Calculated properties

Q: What does rev-vdW-DF2 give for the band of the Ge-H stretch of GeH bonded to three Ge (3 modes per cell) at the reacting site after the step O-H* + HfCl4 → O-HfCl3* + HCl on (OH + H)/Ge(100)-(2×1) with one pair on every dimer and all pairs oriented alike along the row (1.3 nm² cell) (remark: not checked against measurements; the product may have lower forms)?
A: The infrared intensity per cell for polarization perpendicular to the surface is 26 km/mol.

Task: estimate the ωB97M-V//ωB97X-D3(BJ) result for the gas-phase reaction e + HfF4(CO) → CO⁺ + HfF4 + 2e (remark: not checked against measurements).
Answer: 0 K thermochemical threshold energy 14.51 eV

Q: What does HSE06 give for nitrogen vacancy near the Al2O3/Al0.25Ga0.75N(0001) interface (1.5 Å into the Al0.25Ga0.75N from interface 1, the Ga face, (0001), of Al0.25Ga0.75N against Al2O3, at a site bonded to 1 Al + 3 Ga, Fermi level at the VBM of Al0.25Ga0.75N, against N2 molecules) (remark: one site in one model; the defect moves or rebonds away from this site; not converged with the cell's size; not checked against measurements)?
A: The defect formation energy E_f for q = +3 is -2.93 eV and the defect formation energy E_f for q = +2 is -1.27 eV.

Q: What does HSE06 give for H in an interstitial position (H_i) in Si (elemental silicon) (in its lowest form at each charge)?
A: The shift of the defect formation energy on -1.5% hydrostatic volume change, q = +1, Fermi level pinned at the valence band maximum is 87 meV, the shift of the defect formation energy on +1.5% hydrostatic volume change, q = +1, Fermi level pinned at the valence band maximum is -84 meV, the ΔEf at -2% biaxial strain in the (001) plane, lowest-energy defect orientation, q = +1, EF = E_VBM is 237 meV, the ΔEf at +2% biaxial strain in the (001) plane, lowest-energy defect orientation, q = +1, EF = E_VBM is 24 meV, the change in defect formation energy at -1% strain under uniaxial stress along [110] for charge state +1, most favorable orientation, Fermi level at the VBM is 91 meV and the change in defect formation energy at +1% strain under uniaxial stress along [110] for charge state +1, most favorable orientation, Fermi level at the VBM is -11 meV.

Q: What does r2SCAN-D4//ωB97X-D3(BJ) give for the gas-phase dissociative ionization e⁻ + CoCl2(NHMe2) → CoCl(NHMe2)⁺ + Cl + 2 e⁻ (remark: not checked against measurements)?
A: The 0 K thermochemical threshold energy is 10.94 eV.

Task: estimate the rev-vdW-DF2 result for the reaction CH3C(CH3)CH3* → CH3C(CH2)CH3* + H* on Al-terminated RuAl(100).
Answer: C-H bond length in the transition state (breaking bond) 1.80 Å, magnitude of the imaginary frequency at the transition state in the rigid-slab approximation 506 cm^-1, q_Bader(ads) at the TS -0.84 e and ΔE_ZPE‡ for the forward reaction -0.14 eV

Q: What does r2SCAN+rVV10 give for a shorted capacitor of wurtzite AlN (0001) between IrO2-ended SrIrO3(001) electrodes (8 cation planes thick, cubic perovskite SrIrO3 strained to fit the film, single domain, at the interface that the polarization points away from) (remark: not checked against measurements; an electrode reconstructed; an interface reacted)?
A: The height of the first electrode layer above the film's outermost cations is 2.23 Å, the out-of-plane buckling of the electrode's atomic layer adjacent to the film is 2.99 Å, the Q_Bader/A of the electrode's nearer half is -3.51 e/nm², the mean QTAIM charge of the outermost N atoms in the film is -1.59 e and the maximum protrusion of film nitrogen beyond the film's outermost cations is 2.90 Å.

Q: What does transition-state theory on rev-vdW-DF2//r2SCAN+rVV10 give for tetrakis(dimethylamido)molybdenum adsorbed on (0001) surface of wurtzite CoO bearing 5.7 bridging OH groups per square nanometre, representing cobalt native oxide (1.40 nm² cell, gas at 10 Pa) (remark: not checked against measurements; an electron probably moves on adsorption; includes a rearrangement of the surface; its electronic state is in doubt; this method nearly closes the oxide's gap)?
A: The base-10 logarithm of the equilibrium fractional coverage of the intact adsorbate at 250 °C, without reactions is 0.0.

Task: estimate the binary-encounter-Bethe (BEB) theory on Hartree-Fock orbitals with an ωB97M-V threshold result for gaseous GaH2(OSiMe3) (name: dihydrido(trimethylsiloxo)gallium) (remark: not checked against measurements).
Answer: total cross section for ionization by electron impact at 70 eV 16.9 Å², total cross section for ionization by electron impact at 100 eV 16.5 Å², total cross section for ionization by electron impact at 200 eV 13.2 Å², total cross section for ionization by electron impact at 500 eV 7.90 Å² and total cross section for ionization by electron impact at 1000 eV 4.87 Å²

Q: What does RPBE//rev-vdW-DF2 give for the reaction C2H2* → CHC* + H* on Si/Ti-terminated Ti5Si3(0001) (remark: its magnetic state may differ from rev-vdW-DF2's; the program warned about an electronic state; the barrier may be too low, as DFT didn't follow the whole path)?
A: The activation barrier relative to the adsorbed reactant is 1.12 eV.

Q: What does optB88-vdW//rev-vdW-DF2 give for SiF3* on W(110) (remark: the same calculation in rev-vdW-DF2 missed its lab check)?
A: The E_form (ref. HF(g), SiH4(g), H2(g)) is -5.19 eV.

Task: estimate the r2SCAN with a full core hole result for the O atom (of those within 4 Å) whose 1s level changes most at an O vacancy (charge +2) in non-crystalline In-Ga oxide of metal composition In:Ga = 3:1 (remark: such values missed their lab check; a learned potential made the glass; some sites include a lasting rearrangement of the glass).
Answer: centroid of the O K-edge X-ray absorption spectrum from 528 to 548 eV, broadened by 1 eV, aligned to the experimental peak of ZnO and averaged over the 4 O sites coordinated by 3 In and 1 Ga 538.37 eV, O K-edge XAS centroid (528–548 eV, 1 eV broadening, calibrated to the measured ZnO peak, averaged over the 4 O sites bonded to 4 In) 538.15 eV, average defect-induced shift in the oxygen K-edge absorption onset over 16 sites, each referenced to the same atom without the defect -0.08 eV, shift of the O K-edge absorption threshold with respect to the same atom in the absence of the defect, minimum across 16 sites -0.65 eV, displacement of the oxygen K-edge absorption threshold energy from the same atom's defect-free value, maximum over 16 sites 0.26 eV and O K-edge onset shift std. dev. (1σ, 16 sites) 0.24 eV

Q: What does r2SCAN-D4/SMD//B3LYP-D4 with 12 explicit outer waters give for the aqueous equilibrium [Ce(H2O)9]⁴⁺ + HPO4²⁻ ⇌ [Ce(H2PO4)(OH)(H2O)6]²⁺ + 2 H2O (ligand, in any protonation state: phosphate) (remark: the same calculation in ωB97M-V/SMD missed its lab check; the method's mean absolute error on like measurements is 1.9 log units)?
A: The base-10 logarithm of the binding constant K at 25 °C is 8.9.

Task: estimate the r2SCAN + Boltzmann transport with a constant mean free path result for L12 scandium trialuminide (space group Pm-3m, cubic) (r2SCAN structure) (remark: not checked against measurements).
Answer: transverse orbital magnetoresistance ratio averaged over three axes for field times mean free path of 100 T nm 0.44 %, transverse orbital magnetoresistance ratio averaged over three axes for field times mean free path of 1000 T nm 18 %, relative resistivity change from orbital motion in a longitudinal magnetic field, averaged over three axes at Bℓ = 100 T nm 0.30 % and relative resistivity change from orbital motion in a longitudinal magnetic field, averaged over three axes at Bℓ = 1000 T nm 12 %

Q: What does r2SCAN ΔSCF on r2SCAN+rVV10 geometries give for a surface Y atom (bonded to 4 O and 3 F; 1.3 Å below the surface's top heavy atom; one of 8 alike) of fluorinated (111) surface of cubic bixbyite Y2O3 with 9.3 F atoms per nm² (remark: its lab check passed, but had no case like this; one of several forms of this termination; less sure for a transition metal in a compound)?
A: The XPS chemical shift of Y 3d5/2 from the substrate component is 1.19 eV, the initial-state contribution to the Y 3d5/2 core-level shift relative to the substrate peak is 1.05 eV and the final-state (screening) contribution to the Y 3d5/2 binding energy shift from the substrate line is 0.14 eV.

Q: What does r2SCAN+rVV10 give for CF3 adsorbed on α-cristobalite SiO2(101) with 4.9 single silanols per nm² (coverage 0.61 per nm², intact) (remark: at best metastable, as a reacted form is lower in r2SCAN+rVV10)?
A: The net Bader charge of the adsorbate is -0.01 e, the vacuum level shift upon adsorption is -0.01 eV and the absolute net spin population of the adsorbate from Hirshfeld analysis is 0.96 Bohr magnetons.

Q: What does LAK on r2SCAN geometries give for an O atom (neighbours Ga at 1.88 Å (which has 3 O), In at 2.15 Å (6 O), In at 2.16 Å (5 O); 2.87 Å from the defect) at an O vacancy (charge +1; the missing O was bonded to 1 In and 2 Ga; nearest metals Ga at 1.8 Å, In at 2.0 Å, Ga at 2.2 Å, Zn at 3.4 Å and In at 3.6 Å) in amorphous In-Ga-Zn oxide (In:Ga:Zn = 2:1:1) (remark: a learned potential made the glass; this form is never the stable one in HSE06)?
A: The s-projected atomic spin population (PAW sphere) is 0.006 electrons and the spin-up minus spin-down p occupancy of the atom's PAW sphere is 0.044 electrons.

Q: What does r²SCAN give for Cu_Ga + H near the interface of amorphous Al2O3 on amorphous InGaZnO4 (1.9 Å into the amorphous InGaZnO4 from interface 1) (remark: one site in one model; this method missed its lab check)?
A: The bond length O-H (q = 0) is 0.983 Å, the harmonic O–H stretching wavenumber in charge state 0 is 3371 cm^-1, the O-H stretch wavenumber with anharmonic correction, charge 0 is 3085 cm^-1, the harmonic vibrational frequency of the O-D stretch, charge 0 is 2454 cm^-1 and the anharmonic O-D stretch wavenumber at charge state 0 is 2304 cm^-1.

Task: estimate the r²SCAN result for an O atom (bonded to 2 In and 1 Ga; to 2 In, 1 Ga and 1 Zn without the defect; 2.14 Å from the defect) at an O vacancy holding two H (charge +2; as one H on metal and a hydroxyl; the missing O was bonded to 3 Zn; nearest metals Zn at 1.8 Å, Zn at 2.2 Å, Zn at 2.5 Å, Zn at 3.2 Å and In at 3.7 Å) in a-InGaZnO4 (cooling rate 270 K/ps) (remark: not checked against measurements; a learned potential made the glass; without the cell's charged background, about 0.2 eV higher per unit of positive charge; with the core hole its sign may differ).
Answer: initial-state oxygen 1s core-electron binding energy minus its mean value in the film without defects 0.00 eV and defect-induced initial-state shift in the O 1s binding energy of the same atom -0.35 eV

Q: What does r2SCAN+rVV10 give for tetragonal P42/nmc HfO2 with Ca substituting 3.12% of the cation sites and charge-compensating vacancies on 1.56% of the O sites (clamped to the polar phase's (111) plane at -2% biaxial strain, in its own lowest orientation, one quasi-random Hf31CaO63 cell) (remark: this method missed its lab check; the tetragonal cell is distorted, and is tetragonal only on average)?
A: The ΔE relative to the polar Pca2_1 film is 26.6 meV per formula unit.

Q: What does RPBE-D3//r2SCAN+rVV10 give for XeF2 on the hydroxylated (0001) surface of hexagonal La2O3 carrying 10.0 OH groups per nm² (coverage 0.83 per nm², reacted: split into Xe (unbound) and 2 × F (on La), 2 Xe-F bonds opened) (remark: not checked against measurements; one of several forms of this termination; the surface is metastable, as it has a lower form; other products may be lower)?
A: The reactive adsorption energy from the gas (negative if exothermic) is -4.03 eV.

Task: estimate the HSE06 ΔSCF on r2SCAN+rVV10 geometries result for a surface Ge atom (bonded to Si and Ge, and to Mo of the adsorbate; 0.5 Å below the adsorbate-free surface's top heavy atom) beside reacted MoO2Cl2 (split into ClMoO2 (on Ge and Si) and Cl (on Si)) on bare Si0.5Ge0.5(100) in the p(2×2) buckled-dimer reconstruction (coverage 0.82 per nm²) (remark: its lab check passed, but had no case like this; one random arrangement of the alloy; a 3p hole stands in for the 3d one; other products may be lower).
Answer: Ge 3d5/2 binding energy (referenced to the vacuum level of the adsorbate-free surface, calibrated to one measured line) 34.58 eV and XPS chemical shift of Ge 3d5/2 from the substrate component 0.65 eV

Q: What does harmonic transition-state theory on r2SCAN+rVV10//rev-vdW-DF2 give for the reaction Al(CH3)3Cl* + MoCl4* → Al(CH3)2Cl* + Mo(CH3)Cl4* on Mo(110) (remark: the same calculation in rev-vdW-DF2 missed its lab check on barriers; a pose with a barely broken bond is lower; only an estimate, as no saddle converged; a reactant or product has no intact minimum)?
A: The log10 of the forward reaction rate per site in s⁻¹ at unit coverages and 200 °C is 13.0, the log10 of the forward reaction rate per site in s⁻¹ at unit coverages and 300 °C is 13.1 and the log10 of the forward reaction rate per site in s⁻¹ at unit coverages and 400 °C is 13.1.

Task: estimate the DD-r2SCAN result for a Na-on-Ga substitution (Na_Ga) in GaN (gallium mononitride) (net spin 3 μB at charge +1 and 2 μB at charge 0) (remark: the spin is unsure; the carrier changes its orbital on the way; such barriers missed their lab check, and real ones can be far lower).
Answer: ΔEb for hole capture, q = 0 (classical, from potential energy curves along the configuration coordinate) 0.05 eV and Eb (Marcus), hole capture, q = 0 0.02 eV

Q: What does r2SCAN+rVV10//rev-vdW-DF2 give for CH2NH2 adsorbed on Si-terminated TiSi(210) (axes b < c < a) (remark: the same calculation in rev-vdW-DF2 missed its lab check)?
A: The E_form (ref. CH4(g), NH3(g), H2(g)) is 0.59 eV.

Q: What does ωB97M-V//PBE0-D3(BJ) give for the gas-phase reaction InEt2(hmds) + H2O → InEt2(OH) + SiMe3(NHSiMe3) (hmds: bis(trimethylsilyl)amido) (remark: not checked against measurements)?
A: The ΔH(298 K) of reaction is 2.3 kJ mol⁻¹, the G(products) − G(reactants) at 298 K and 1 bar is -13 kJ mol⁻¹, the G(products) − G(reactants) at 500 K and 1 bar is -26 kJ mol⁻¹ and the G(products) − G(reactants) at 700 K and 1 bar is -39 kJ mol⁻¹.

Q: What does ωB97M-V/SMD//B3LYP-D4 give for Si-O bond breaking by NH3(aq) in SiO2 modeled as a Si(OH)3-OSiH3 cluster (3 further explicit waters, etchant at 1 mol/L, associative path) (remark: this method missed its lab check)?
A: The Gibbs free energy of activation ΔG‡ at 25 °C for the greatest climb from the reactants or any previously reached minimum is 114.7 kJ mol⁻¹, the lg(k/s⁻¹) per bond from Eyring theory at 25 °C and c(etchant) = 1 mol/L is -7.3 and the log10 of the dilute-limit bimolecular TST rate constant per bond in M⁻¹ s⁻¹ at 25 °C is -7.3.

Task: estimate the LAK on r2SCAN geometries result for an O atom (bonded to 3 Ga; 2.78 Å from the defect) at an O vacancy holding one H (charge +1; as H on metal; the missing O was bonded to 2 Ga and 1 Zn; nearest metals Ga at 2.0 Å, Ga at 2.0 Å, Zn at 2.9 Å, Ga at 3.2 Å and Ga at 3.3 Å) in amorphous In-Ga-Zn oxide (In:Ga:Zn = 1:3:2) (remark: such values missed their lab check; a learned potential made the glass).
Answer: ¹⁷O quadrupole coupling C_Q (eQV_zz/h) 5.57 MHz

Task: estimate the r2SCAN+rVV10//rev-vdW-DF2 result for the surface reaction Rh(C2H5)Cl2(ads) + H(ads) → RhCl2(ads) + C2H6(ads) on Al/Rh-terminated RhAl(110) (remark: the same calculation in rev-vdW-DF2 missed its lab check).
Answer: ETS − EIS, with the reactants adsorbed separately as the initial state 0.84 eV

Task: estimate the B2GP-PLYP-D3(BJ)//ωB97X-D3(BJ) result for the gas-phase EI fragmentation PO2 + e⁻ → [PO]⁺ + O + 2e⁻ (remark: not checked against measurements).
Answer: 0 K thermochemical threshold energy 13.49 eV

Task: estimate the r2SCAN-D4//ωB97X-D3(BJ) result for the product complex for the gas-phase ligand-exchange reaction InF3 + AlH(CH3)2 → InHF2 + Al(CH3)2F (singlet) (remark: not checked against measurements).
Answer: enthalpy relative to the separated reactants at 298 K -379.2 kJ mol⁻¹

Q: What does GGA-PBEsol give for a (110)-oriented TiO2/HfO2 superlattice in the rutile structure (1 and 3 cation planes in turn, stress-free, space group Pm, the ideal rutile cell's axes a ≤ b, single domain at 0 K and fixed strain) (remark: the same calculation in r2SCAN+rVV10 missed its lab check; the cell is polar, so this may be a frozen ferroelectric's response; undoped rutile TiO2 comes out much too soft)?
A: The lowest principal value of the static dielectric constant κ is 29.5, the median eigenvalue of the static permittivity tensor εs is 32.2 and the static dielectric constant κ along the highest-permittivity principal axis is 32.3.